KAs4O6Br (P6/mmm) by r2SCAN+rVV10 -> density ρ 4.06 g/cm3, E_hull (compound itself excluded from the hull) -29 meV atom⁻¹, crystal binding energy relative to isolated atoms 4.09 eV/atom
SmYSb (No. 139) by the free ion's multiplets -> theoretical free-ion effective moment per f ion at room temperature 1.6 Bohr magnetons
pyrochlore FeF₃ by r2SCAN+U+rVV10 -> calculated energy gap 3.59 eV
LiNiGe (No. 216) by DFT-r2SCAN -> density ρ 5.38 g/cm3, crystal binding energy relative to isolated atoms 3.50 eV/atom, density of states at the Fermi level 0.52 per eV per atom